DFT results

Calculations on tetragonal Zr4IrPt (space group P4/mcc, #124) with PET-MAD-S 1.6 (machine-learned potential) yield an average volume per atom of 20 Å3/atom.